Within HSE06, the (11-20) face of trigonal RbK3Na2As2 [No. 156] (film 5.3 angstroms in thickness) is found to have a calculated band gap of 0.58 eV.
Within HSE06, the (11-20) surface of BaMoF6 [R-3m] (3.7 Å film) is found to have a calculated band gap of 2.44 eV.
Sr$_{4}$Ni$_{4}$Sb$_{3}$AsN$_{2}$ [No. 1] was studied in r2SCAN+rVV10, where its calculated band gap equals 0.00 eV.
Within r2SCAN, MgHg$_{2}$S$_{3}$ [No. 36] is found to have a calculated band gap of 1.14 eV.